BaSrZnAl (R3m), neutral Sr vacancy, 28-atom cell
functional: DFT (PBEsol)
mean density of states in a window of roughly ±0.4 eV centred on E_F: 1.008 states/eV per atom

TaNb3W3Mo (R3m), neutral point defect V(Nb) (next to 3 Mo, 6 Nb, 1 Ta and 4 W), 32-atom cell
functional: MS-B86bl
mean density of states in a window of roughly ±0.4 eV centred on E_F: 0.761 states/eV per atom

Y4Ir3Au (P4/mmm), point defect Ta(Y) (13-fold site), 6.25% Ta
functional: HISS
mean density of states in a window of roughly ±0.4 eV centred on E_F: 0.367 states/eV per atom

ZrSnS3Se (Cm), point defect Br(S) (site 4 of 6), 16.7% Br
functional: DFT (PBEsol)
mean density of states in a window of roughly ±0.4 eV centred on E_F: 0.234 states/eV per atom

CoPt3 (Pm-3m), point defect Re(Co), 1 in 8
functional: r2SCAN meta-GGA
mean density of states in a window of roughly ±0.4 eV centred on E_F: 0.749 states/eV per atom
spin polarization around the Fermi energy: -12.08 %
total spin magnetic moment of the cell: 21.68 Bohr magnetons
maximum local spin moment: 2.344 Bohr magnetons

Mg4ScZn5 (P4/mmm)
functional: r2SCAN meta-GGA
remark: doubtful
mean density of states in a window of roughly ±0.4 eV centred on E_F: 0.371 states/eV per atom

Ti3SnN (Cmcm), neutral Ti vacancy (15-fold site), 30-atom cell
functional: r2SCAN meta-GGA
mean density of states in a window of roughly ±0.4 eV centred on E_F: 0.577 states/eV per atom

Sc2Zr3N4 (P-3m1), point defect Ti(Sc), 1 in 8
functional: DFT (PBEsol)
mean density of states in a window of roughly ±0.4 eV centred on E_F: 0.407 states/eV per atom
spin polarization around the Fermi energy: -2.84 %
maximum local spin moment: 0.064 Bohr magnetons

RuN2 (Pnnm)
functional: DFT (PBEsol)
mean density of states in a window of roughly ±0.4 eV centred on E_F: 0.486 states/eV per atom

Rb4Fe2S5 (P-1), neutral Fe vacancy (site 2 of 2), 44-atom cell
functional: WC
remark: not the ground state
mean density of states in a window of roughly ±0.4 eV centred on E_F: 0.408 states/eV per atom
spin polarization around the Fermi energy: 35.96 %
total spin magnetic moment of the cell: 22.34 Bohr magnetons
maximum local spin moment: 3.022 Bohr magnetons

Rh2PtIn (P4/mmm), point defect Cd(In), 1 in 8
functional: r2SCAN meta-GGA
mean density of states in a window of roughly ±0.4 eV centred on E_F: 0.836 states/eV per atom

In2Ga6As6BiP (Pm)
functional: DFT (PBEsol)
mean density of states in a window of roughly ±0.4 eV centred on E_F: 0.084 states/eV per atom
formation energy referenced to the R3m phases of InGa3As3P and InGa3As3Bi: 12.40 meV per atom